First-principles data

Crystal  System  Method  Remark  Result
bare cubic TaN(100), distorted  In atom (bonded to 3 C, and to N of the surface) of intact adsorbed InMe3, coverage 0.65 per nm²  PBEsol ΔSCF on r2SCAN+rVV10 geometries  its lab check passed, but had no case like this; the thin slab distorts; the surface is metastable, as it has a lower form; the slab is probably too thin, so it may be 0.4 eV off; its calibration, in a metal, may not carry over; at best metastable, as a reacted form is lower  In 3d5/2 binding energy (referenced to the Fermi level, calibrated to one measured line) 445.00 eV
In2O3(111) (bixbyite, fluorinated, bridging F at 3.4 nm⁻²)  surface In atom (bonded to 4 O, and to 2 F of the adsorbate; 1.1 Å below the adsorbate-free surface's top heavy atom; one of 2 alike) beside reacted MoF6 (split into F5MoO (with O from the slab, on In) and F (on In)), coverage 0.56 per nm²  HSE06 ΔSCF on r2SCAN+rVV10 geometries  its lab check passed, but had no case like this; its calibration, in a metal, may not carry over; other products may be lower  In 3d5/2 binding energy (referenced to the vacuum level of the adsorbate-free surface, calibrated to one measured line) 450.27 eV